{"formula": "ZrSi2Ge3", "sg": "P3m1", "xc": "HSE", "volume per atom [Å³/atom]": 24}
{"formula": "TiPtNiZn", "sg": "I-4m2", "xc": "r²SCAN", "lowest Γ-point phonon frequency excluding acoustic modes (imaginary reported as negative) [cm^-1]": 138.0}